Calculated properties

Formula, Space group, System, Theory, Remark, Result
orthorhombic HfO4Sn, Pmmm, "La incorporated on the Hf sublattice (La_Hf) (site 2 of 2), 1 in 4", DFT-PBEsol, doubtful, net spin magnetisation per cell 0.402 μB; largest on-site spin moment 0.060 μB
BaB2GeO6, R-3, "Ga substituting for Ge, 1 in 7", r2SCAN+rVV10, -, net spin magnetisation per cell 1 μB; largest on-site spin moment 0.065 μB
rhombohedral Al4As4B3P3, R3m, "neutral P-site vacancy (V_P) (site 1 of 3), 56-atom cell", DFT-HSE06, doubtful, net spin magnetisation per cell 0.500 μB; largest on-site spin moment 0.046 μB
CaIn2Te4, Cccm, "Bi substituting for Te (site 2 of 2), 1 in 16", DFT (LDA), -, net spin magnetisation per cell 1 μB; largest on-site spin moment 0.643 μB
rhombohedral CoI12Y7, R-3, "neutral I-site vacancy (V_I) (site 1 of 2), 40-atom cell", DFT-HSE06, -, net spin magnetisation per cell 1 μB
FrTl3I4, Cmmm, "Zn substituting for Tl (site 1 of 2), 1 in 12", DFT-r2SCAN, -, net spin magnetisation per cell 1 μB; largest on-site spin moment 0.530 μB
Cd4HgZn3Se8, P3m1, "As substituting for Se (site 4 of 8), 1 in 24", DFT-r2SCAN, "doubtful: the moment doesn't fit the electron count, so bands are partly filled on this k-mesh", net spin magnetisation per cell 0.540 μB; largest on-site spin moment 0.113 μB
clinoenstatite-type magnesium metagermanate, -, "Cu incorporated on the Mg sublattice (Cu_Mg) (site 1 of 2), 1 in 8", TASK, -, net spin magnetisation per cell 1 μB; largest on-site spin moment 0.716 μB